{"formula": "anion-substituted WZ GaN ([P] = 4.17% of anions)", "case": "no applied stress or strain, modeled with a Ga48P2N46 cell", "xc": "r²SCAN", "remark": "the same calculation in r2SCAN+rVV10 missed its lab check", "ordinary component of the high-frequency dielectric tensor, E ⊥ c": 5.61, "ε∞ (E ∥ c)": 5.84}
{"formula": "wurtzite Al0.67Sc0.33N with B on 16.7% of the cation sites", "case": "(0001) film at +2% biaxial strain, one quasi-random Al24Sc16B8N48 cell", "xc": "PBEsol", "remark": "the same calculation in r2SCAN+rVV10 missed its lab check", "ordinary component of the high-frequency dielectric tensor, E ⊥ c": 5.82, "ε∞ (E ∥ c)": 6.05}